Simulation summary

We ran SCAN on Ni2Pd in P-3m1 (remark: doubtful) and found that its enthalpy of formation is 0.1 eV atom⁻¹. We ran SCAN on In2Ga2SSe3 in P3m1 (remark: doubtful: it includes the strain energy of another functional's geometry) and found that its enthalpy of formation is -0.6 eV atom⁻¹. When Lu2TaNbO8 in C2 is calculated with LAK (remark: doubtful: it includes the strain energy of another functional's geometry), the enthalpy of formation is -3.5 eV atom⁻¹. We ran PBE+U on La3MnO6 in Cmc21 and found that its enthalpy of formation is -3.4 eV atom⁻¹.